Q: What does SevenNet-0 (machine-learned potential) give for hexagonal SrPdP in P-6m2, No. 187?
A: The Hill-averaged shear modulus G_H is 19.70 GPa, the E_Hill is 54.21 GPa, the single-crystal elastic constant C11 is 116.1 GPa, the single-crystal elastic constant C12 is 76.66 GPa, the single-crystal elastic constant C13 is 47.44 GPa and the single-crystal elastic constant C33 is 94.89 GPa.

Task: estimate the PET-OMat-S (machine-learned potential) result for monoclinic Co2Pt3Ni4 in C2/m, No. 12.
Answer: Hill-averaged shear modulus G_H 88.76 GPa, E_Hill 230.9 GPa, Poisson's ratio (Voigt–Reuss–Hill average) 0.301, isotropic aggregate V_P 4.753 km/s, aggregate shear-wave velocity V_S 2.538 km/s and elastic Debye temperature θ_D 363.1 K

Task: estimate the r2SCAN result for monoclinic Na2Li2NpO5 in Cm, No. 8.
Answer: Hill-averaged shear modulus G_H 38.38 GPa, E_Hill 96.26 GPa, highest zone-center phonon frequency of the computed cell 687.3 cm-1, largest atomic spin magnetic moment 0.960 Bohr magnetons, alloy formation enthalpy from the I4/m parent compounds Na4NpO5 and Li4NpO5 26.24 meV atom⁻¹ and Poisson's ratio (Voigt–Reuss–Hill average) 0.254

Q: What does PET-MAD-S 1.6+D3(BJ) (machine-learned potential) give for monoclinic Be2Zn2Te3Se in Pm, No. 6?
A: The Hill-averaged shear modulus G_H is 32.85 GPa, the E_Hill is 82.42 GPa, the highest zone-center phonon frequency of the computed cell is 481.1 cm-1, the alloy formation enthalpy from the Pmc21 parent compounds BeZnTe2 and BeZnSe2 is 30.97 meV atom⁻¹, the Poisson's ratio (Voigt–Reuss–Hill average) is 0.254 and the isotropic aggregate V_P is 4.312 km/s.

Task: estimate the PBEsol result for monoclinic MgCuInTe3 in Cm, No. 8.
Answer: Hill-averaged shear modulus G_H 16.58 GPa, E_Hill 44.32 GPa, Poisson's ratio (Voigt–Reuss–Hill average) 0.337, isotropic aggregate V_P 3.576 km/s and aggregate shear-wave velocity V_S 1.773 km/s

Q: What does MACE-MPA-0 (machine-learned potential) give for orthorhombic ScNi4Pt in Cmmm, No. 65?
A: The Hill-averaged shear modulus G_H is 74.11 GPa, the E_Hill is 193.5 GPa, the highest zone-center phonon frequency of the computed cell is 323.5 cm-1, the Poisson's ratio (Voigt–Reuss–Hill average) is 0.306, the isotropic aggregate V_P is 5.283 km/s and the aggregate shear-wave velocity V_S is 2.795 km/s.

Task: estimate the SevenNet-0 (machine-learned potential) result for tetragonal Ti2Pd2GaSb in I-42d, No. 122.
Answer: Hill-averaged shear modulus G_H 15.23 GPa, E_Hill 43.75 GPa, single-crystal elastic constant C11 132.6 GPa, single-crystal elastic constant C12 104.1 GPa, single-crystal elastic constant C13 104.1 GPa and single-crystal elastic constant C33 134.6 GPa

Task: estimate the PET-MAD-S 1.6 (machine-learned potential) result for monoclinic Cs4CuAgAs2 in C2/m, No. 12.
Answer: Hill-averaged shear modulus G_H 7.14 GPa, E_Hill 18.74 GPa, highest zone-center phonon frequency of the computed cell 243.1 cm-1, alloy formation enthalpy from the Cmcm parent compounds Cs2AgAs and Cs2CuAs 3.309 meV atom⁻¹, Poisson's ratio (Voigt–Reuss–Hill average) 0.311 and isotropic aggregate V_P 2.305 km/s

Task: estimate the PET-OMAD-S+D3(BJ) (machine-learned potential) result for monoclinic ScBi3S6 in P21/m, No. 11.
Answer: Hill-averaged shear modulus G_H 14.56 GPa, E_Hill 40.35 GPa, Poisson's ratio (Voigt–Reuss–Hill average) 0.386, isotropic aggregate V_P 3.498 km/s, aggregate shear-wave velocity V_S 1.508 km/s and elastic Debye temperature θ_D 179.9 K

Q: What does EAM (force field) give for orthorhombic Ni2Al in Pnma, No. 62?
A: The Hill-averaged shear modulus G_H is 30.71 GPa, the E_Hill is 81.66 GPa, the Poisson's ratio (Voigt–Reuss–Hill average) is 0.330, the isotropic aggregate V_P is 4.368 km/s, the aggregate shear-wave velocity V_S is 2.202 km/s and the elastic Debye temperature θ_D is 315.8 K.

Task: estimate the PET-OMat-S (machine-learned potential) result for orthorhombic B5PAs2Sb2 in Imm2, No. 44.
Answer: Hill-averaged shear modulus G_H 98.86 GPa, E_Hill 231.3 GPa, Poisson's ratio (Voigt–Reuss–Hill average) 0.170, Vickers hardness predicted by an empirical model 14.93 GPa, isotropic aggregate V_P 6.893 km/s and aggregate shear-wave velocity V_S 4.348 km/s

Q: What does PBEsol give for monoclinic Na2ScSbS4 in P2/m, No. 10?
A: The Hill-averaged shear modulus G_H is 31.92 GPa, the E_Hill is 79.21 GPa, the highest zone-center phonon frequency of the computed cell is 297.6 cm-1, the Poisson's ratio (Voigt–Reuss–Hill average) is 0.241, the isotropic aggregate V_P is 5.274 km/s and the aggregate shear-wave velocity V_S is 3.081 km/s.

Q: What does PET-MAD-S 1.6 (machine-learned potential) give for rhombohedral LiLuS2 in R-3m, No. 166?
A: The Hill-averaged shear modulus G_H is 35.94 GPa, the E_Hill is 88.27 GPa, the Poisson's ratio (Voigt–Reuss–Hill average) is 0.228, the isotropic aggregate V_P is 4.394 km/s, the aggregate shear-wave velocity V_S is 2.608 km/s and the elastic Debye temperature θ_D is 320.4 K.

Q: What does PET-OMat-S (machine-learned potential) give for Pd2CuAl3 in P-3m1?
A: The Hill-averaged shear modulus G_H is 37.32 GPa, the E_Hill is 102.7 GPa, the single-crystal elastic constant C11 is 218.6 GPa, the single-crystal elastic constant C12 is 107.9 GPa, the single-crystal elastic constant C13 is 87.48 GPa and the single-crystal elastic constant C33 is 243.7 GPa.

Task: estimate the r2SCAN result for orthorhombic SrCuBi in Cmcm, No. 63.
Answer: Hill-averaged shear modulus G_H 31.23 GPa, E_Hill 76.42 GPa, Poisson's ratio (Voigt–Reuss–Hill average) 0.223, isotropic aggregate V_P 3.490 km/s, aggregate shear-wave velocity V_S 2.083 km/s and elastic Debye temperature θ_D 226.9 K

Task: estimate the PBEsol result for tetragonal SrYSe2F in P4/nmm, No. 129.
Answer: Hill-averaged shear modulus G_H 12.90 GPa, E_Hill 36.03 GPa, single-crystal elastic constant C11 104.5 GPa, single-crystal elastic constant C12 42.73 GPa, single-crystal elastic constant C13 37.58 GPa and single-crystal elastic constant C33 81.96 GPa

Q: What does PET-OMAD-S (machine-learned potential) give for orthorhombic Ta3Ir2PdGaIn2 in Amm2, No. 38?
A: The Hill-averaged shear modulus G_H is 80.17 GPa, the E_Hill is 211.9 GPa, the highest zone-center phonon frequency of the computed cell is 237.0 cm-1, the Poisson's ratio (Voigt–Reuss–Hill average) is 0.321, the isotropic aggregate V_P is 4.508 km/s and the aggregate shear-wave velocity V_S is 2.313 km/s.

Q: What does PBEsol give for Fe4Si5Ge3 in C2?
A: The Hill-averaged shear modulus G_H is 67.54 GPa, the E_Hill is 175.1 GPa, the highest zone-center phonon frequency of the computed cell is 486.3 cm-1, the alloy formation enthalpy from the P42/mnm parent compounds FeGe2 and FeSi2 is 15.09 meV atom⁻¹, the Poisson's ratio (Voigt–Reuss–Hill average) is 0.296 and the isotropic aggregate V_P is 6.605 km/s.

Q: What does PET-OMat-S (machine-learned potential) give for orthorhombic HfBi2Sb in Cmc21, No. 36?
A: The Hill-averaged shear modulus G_H is 28.43 GPa, the E_Hill is 74.94 GPa, the highest zone-center phonon frequency of the computed cell is 136.1 cm-1, the alloy formation enthalpy from the Cmcm parent compounds HfBi3 and HfSb3 is 0.628 meV atom⁻¹, the Poisson's ratio (Voigt–Reuss–Hill average) is 0.318 and the isotropic aggregate V_P is 3.118 km/s.

Q: What does MACE-MPA-0 (machine-learned potential) give for monoclinic Sr4Ir2Cd3In in Cm, No. 8?
A: The Hill-averaged shear modulus G_H is 15.81 GPa, the E_Hill is 41.22 GPa, the highest zone-center phonon frequency of the computed cell is 141.6 cm-1, the alloy formation enthalpy from the C2/m parent compounds Sr2IrCd2 and Sr2IrIn2 is -12.21 meV atom⁻¹, the Poisson's ratio (Voigt–Reuss–Hill average) is 0.304 and the isotropic aggregate V_P is 2.881 km/s.

Q: What does MACE-MPA-0 (machine-learned potential) give for orthorhombic Mg2La3Pt2AuIn in Amm2, No. 38?
A: The Hill-averaged shear modulus G_H is 27.85 GPa, the E_Hill is 73.51 GPa, the Poisson's ratio (Voigt–Reuss–Hill average) is 0.320, the isotropic aggregate V_P is 3.442 km/s, the aggregate shear-wave velocity V_S is 1.772 km/s and the elastic Debye temperature θ_D is 204.0 K.

Q: What does PET-MAD-S 1.6 (machine-learned potential) give for trigonal LaYZn2In2 in P-3m1, No. 164?
A: The Hill-averaged shear modulus G_H is 43.34 GPa, the E_Hill is 106.5 GPa, the single-crystal elastic constant C11 is 141.4 GPa, the single-crystal elastic constant C12 is 39.68 GPa, the single-crystal elastic constant C13 is 40.53 GPa and the single-crystal elastic constant C33 is 82.64 GPa.

Q: What does PET-OMAD-S (machine-learned potential) give for Ca6HfS8 in Fm-3m?
A: The Hill-averaged shear modulus G_H is 32.29 GPa, the E_Hill is 81.06 GPa, the single-crystal elastic constant C11 is 114.4 GPa, the single-crystal elastic constant C12 is 25.61 GPa, the single-crystal elastic constant C44 is 26.03 GPa and the Poisson's ratio (Voigt–Reuss–Hill average) is 0.255.

Q: What does MACE-MPA-0 (machine-learned potential) give for tetragonal Ca2ZrPt3Ge4 in P-4m2, No. 115?
A: The Hill-averaged shear modulus G_H is 25.01 GPa, the E_Hill is 68.77 GPa, the single-crystal elastic constant C11 is 108.2 GPa, the single-crystal elastic constant C12 is 71.40 GPa, the single-crystal elastic constant C13 is 85.55 GPa and the single-crystal elastic constant C33 is 142.7 GPa.